Calculated properties

compound  case  theory  remark  result
fluorinated wurtzite ZnO(10-10), with 11.9 F per nm²  O atom (bonded to H and C; donating an H bond to O) of intact adsorbed acetic acid, coverage 0.75 per nm²  r²SCAN+rVV10  the surface is metastable, as it has a lower form  oxygen–hydrogen bond length 1.08 Å; oxygen–carbon bond length 1.28 Å; donated H-bond length (H···O) 1.39 Å; height relative to the topmost heavy atom of the surface before adsorption 0.5 Å
hydroxylated bixbyite In2O3(111), with 3.4 bridging OH per nm²  surface O atom (bonded to H and 3 In; 0.9 Å below the adsorbate-free surface's top heavy atom) beside reacted HBr (split into Br (on In) and H (on O)), coverage 0.56 per nm²  r²SCAN+rVV10  other products may be lower  oxygen–hydrogen bond length 0.97 Å; shortest O–In bond 2.22 Å; maximum bond distance r_max(O–In) 2.34 Å
non-crystalline SiO₂ carrying 4.1 Si-CH₃ terminations per nm² of surface  O atom (bonded to H, and to Si of the surface) of intact adsorbed OH, coverage 0.69 per nm²  r²SCAN+rVV10  one small patch, and a learned potential made the glass; at best metastable, as a reacted form is lower; a bond of the surface opens  oxygen–hydrogen bond length 0.96 Å; O–Si(surf) bond length 1.63 Å; height relative to the topmost heavy atom of the surface before adsorption 0.3 Å
hydroxylated monoclinic ZrO2(-111), with 4.5 bridging OH per nm²  surface O atom (bonded to H and Zr, and to C of the adsorbate; donating an H bond to O; 0.5 Å above the adsorbate-free surface's top heavy atom) beside intact adsorbed acetone, coverage 0.75 per nm²  r²SCAN+rVV10  a bond of the surface opens  oxygen–hydrogen bond length 0.98 Å; oxygen–zirconium bond length 2.37 Å; surface–adsorbate O–C bond length 1.48 Å; donated H-bond length (H···O) 1.91 Å